DFT results

Crystal & Symmetry & Case & Method & Remark & Result \\
\hline
InAl2As3 & P3m1 & +0.8% uniaxial strain along [0001] & SevenNet-l3i5 (machine-learned potential) & - & E$_{strain}$ 0.455 meV/atom; σ (uniaxial, tension positive) 0.705 GPa \\
ceria (CeO$_2$) & - & +1.5% uniaxial strain along [111] & r²SCAN & - & E$_{strain}$ 1.253 meV/atom; σ (uniaxial, tension positive) 2.207 GPa \\
BaCrSb2 & I4/mmm & +1.2% uniaxial strain along [100] & MACE-MPA-0 (machine-learned potential) & - & E$_{strain}$ 0.674 meV/atom; σ (uniaxial, tension positive) 0.577 GPa \\
CrCuBa$_2$F$_8$ & Fmmm & +1.5% biaxial strain in the (100) plane & PET-OMat-S (machine-learned potential) & - & E$_{strain}$ 2.235 meV/atom; mean in-plane stress (negative in compression) 1.359 GPa \\
orthorhombic sodium hydroxide & - & +3% biaxial strain in the (001) plane & PET-OMat-S (machine-learned potential) & - & E$_{strain}$ 3.315 meV/atom; mean in-plane stress (negative in compression) 1.454 GPa \\
SiGe & Pmma & -1.2% biaxial strain in the (100) plane & GGA-PBE & - & E$_{strain}$ 3.557 meV/atom; mean in-plane stress (negative in compression) -2.165 GPa \\
FeMgO$_2$ & Pmmm & +1% biaxial strain in the (001) plane & MACE-MPA-0 (machine-learned potential) & doubtful & E$_{strain}$ 0.887 meV/atom; mean in-plane stress (negative in compression) 1.258 GPa \\
Al$_5$Ga$_3$As$_8$ & P3m1 & -2.4% biaxial strain in the (11-20) plane & PET-MAD-S 1.6 (machine-learned potential) & - & E$_{strain}$ 12.14 meV/atom; mean in-plane stress (negative in compression) -3.615 GPa \\
CdZnO2 & P3m1 & -1% biaxial strain in the (0001) plane & MACE-MPA-0+D3(BJ) (machine-learned potential) & - & E$_{strain}$ 1.281 meV/atom; mean in-plane stress (negative in compression) -1.454 GPa \\
Fe6Co & C2/m & +1.6% biaxial strain in the (001) plane, other dimensions held & EAM (force field) & - & E$_{strain}$ 7.604 meV/atom; mean in-plane stress (negative in compression) 6.290 GPa \\
hexagonal boron nitride & - & -2% biaxial strain in the (0001) plane & optB88-vdW & - & E$_{strain}$ 25.72 meV/atom; mean in-plane stress (negative in compression) -23.69 GPa \\
SnSi$_5$C$_2$Ge$_4$ & Cm & +2.4% uniaxial strain along [100] & PET-MAD-S 1.6 (machine-learned potential) & - & E$_{strain}$ 4.110 meV/atom; σ (uniaxial, tension positive) 3.091 GPa \\
GaSe & P-6m2 & +1.2% uniaxial strain along [11-20] & PBE+D3(BJ) & - & E$_{strain}$ 0.826 meV/atom; σ (uniaxial, tension positive) 0.980 GPa \\
W$_4$Se$_5$Te$_3$ & P3m1 & -3.6% biaxial strain in the (0001) plane, other dimensions held & PET-OMAD-S+D3(BJ) (machine-learned potential) & - & E$_{strain}$ 42.26 meV/atom; mean in-plane stress (negative in compression) -9.928 GPa \\
Co3Ni2Si10 & R-3m & -3% biaxial strain in the (11-20) plane & PET-OMat-S (machine-learned potential) & - & E$_{strain}$ 20.86 meV/atom; mean in-plane stress (negative in compression) -9.399 GPa \\
AlCuK$_4$F$_8$ & C2/m & -3% biaxial strain in the (001) plane & PET-OMat-S (machine-learned potential) & - & E$_{strain}$ 7.701 meV/atom; mean in-plane stress (negative in compression) -2.625 GPa \\
Bi$_2$Te$_2$Se & - & 2D slab, +1.6% biaxial strain in its plane & PET-MAD-S 1.6 (machine-learned potential) & - & E$_{strain}$ 3.220 meV/atom; avg. in-plane σ$_{2D}$ (tension > 0) 0.959 N/m \\
rock salt scandium nitride & Fm$\bar{3}$m & -2.25% biaxial strain in the (001) plane & SCAN & - & E$_{strain}$ 22.15 meV/atom; mean in-plane stress (negative in compression) -13.77 GPa \\
cubic BaTiO3 & Pm-3m & +1% uniaxial strain along [110] & GGA-PBEsol & - & E$_{strain}$ 1.096 meV/atom; σ (uniaxial, tension positive) 2.862 GPa \\
hexagonal indium gallium aluminum oxide In$_2$GaAlO$_6$ & P$\bar{6}$m2 & +3.6% biaxial strain in the (0001) plane & PBE+D3(BJ) & - & E$_{strain}$ 24.02 meV/atom; mean in-plane stress (negative in compression) 8.471 GPa \\
Pb$_5$Ge$_3$O$_8$ & Cm & -3% biaxial strain in the (010) plane, other dimensions held & rev-vdW-DF2 & - & E$_{strain}$ 8.014 meV/atom; mean in-plane stress (negative in compression) -2.562 GPa \\
AlB$_5$N$_6$ & Cm & -2.4% biaxial strain in the (100) plane & PET-MAD-S 1.6 (machine-learned potential) & - & E$_{strain}$ 19.06 meV/atom; mean in-plane stress (negative in compression) -19.91 GPa \\
Au$_2$Na & Fd$\bar{3}$m & -1.5% biaxial strain in the (001) plane, other dimensions held & PET-MAD-S 1.6 (machine-learned potential) & - & E$_{strain}$ 4.953 meV/atom; mean in-plane stress (negative in compression) -2.701 GPa \\
rock salt hafnium nitride & - & +3.6% biaxial strain in the (111) plane, other dimensions held & PET-OMat-S (machine-learned potential) & - & E$_{strain}$ 50.21 meV/atom; mean in-plane stress (negative in compression) 17.91 GPa \\